DFT results

## S substituting for Cu at the (211) twin boundary in θ-CuAl2, substituting for Cu 1.4 Å from the boundary plane, one solute atom per 0.74 nm²
r²SCAN results
remark: not checked against measurements; the solute relaxes over 1 Å off that site
impurity segregation energy with respect to a substitutional lattice site in bulk CuAl2 (negative if bound): -0.40 eV